Calculated properties

compound, case, functional, remark, O K-edge absorption onset at a cross section of 0.25 Mb [eV], "E_centroid (O K-edge XAS, 528–548 eV) [eV]", O K-edge XAS peak position (1st of 2 peaks) [eV], O K-edge NEXAFS peak energy (2nd peak out of 2) [eV]
amorphous phase of InGaZnO4 (3 K/ps quench), "O atom (neighbours Ga at 1.83 Å (which has 5 O), In at 2.11 Å (5 O), In at 2.20 Å (6 O)), defect-free quenched configuration #1, spectral broadening 1 eV, measured ZnO peak used as the energy calibration standard", r2SCAN with half a core hole, such values missed their lab check; a learned potential made the glass, 531.76, 538.52, 533.7, 538.9